First-principles data

Formula  Symmetry  System  Theory  Remark  Result
Ag3AuSc2  P4mm  Ga atom occupying an Au lattice site (GaAu), 1 out of 4  r2SCAN+SOC  -  DOS within ~0.4 eV of E_F 0.305 states/eV per atom
In3Au2Pd3  P63/mcm  -  PBEsol  -  DOS within ~0.4 eV of E_F 0.441 states/eV per atom
In5Hf3  Cmmm  -  HSE12+SOC  -  DOS within ~0.4 eV of E_F 0.395 states/eV per atom
AlRuU  P-62m  -  LDA  -  DOS within ~0.4 eV of E_F 1.850 states/eV per atom; spin polarization near E_F 35.95 %; largest local magnetic moment (spin contribution) 1.224 μ_B
Sn3AuPt4Ca2  C222  Cd atom occupying a Sn lattice site (CdSn) (5-fold site), 1 out of 9  PBEsol  -  DOS within ~0.4 eV of E_F 0.400 states/eV per atom
NiLaN  P42/mmc  Cl atom occupying a N lattice site (ClN), 1 out of 8  PBEsol  -  DOS within ~0.4 eV of E_F 0.574 states/eV per atom
Ag6SnSb  P4/mmm  Mg substituting for Sn, 1 in 4  r2SCAN  doubtful  DOS within ~0.4 eV of E_F 0.286 states/eV per atom
WSi3O8  C222  -  SOGGA11  -  DOS within ~0.4 eV of E_F 0.469 states/eV per atom
PbPd2Dy  Fm-3m  -  MS-B86bl  -  DOS within ~0.4 eV of E_F 1.409 states/eV per atom; spin polarization near E_F -66.71 %; largest local magnetic moment (spin contribution) 4.619 μ_B
Zr5AlPb2  I4/mcm  -  LDA  -  DOS within ~0.4 eV of E_F 0.997 states/eV per atom
HfNbTi3C5  R3m  neutral Ti-on-Nb antisite, 40-atom cell  SG4  -  DOS within ~0.4 eV of E_F 0.211 states/eV per atom
SnZnNb14  P4/mmm  W atom occupying a Nb lattice site (WNb) (site 1 of 5), 1 out of 28  HSE12s  -  DOS within ~0.4 eV of E_F 0.857 states/eV per atom
Zr2Ti4VN7  Imm2  -  LDA  -  DOS within ~0.4 eV of E_F 0.484 states/eV per atom
GaMo2C MAX phase  P63/mmc  -  HSEsol  -  DOS within ~0.4 eV of E_F 0.434 states/eV per atom
Pd3Co2  R-3m  -  PBEsol  -  DOS within ~0.4 eV of E_F 1.217 states/eV per atom; spin polarization near E_F -40.68 %; largest local magnetic moment (spin contribution) 1.882 μ_B
L12 TaRh3  Pm-3m  -  optB88-vdW  -  DOS within ~0.4 eV of E_F 0.642 states/eV per atom